* orthorhombic BaCaSn3 intermetallic (Cmce, orthorhombic): r2SCAN meta-GGA E_f -0.71 eV atom⁻¹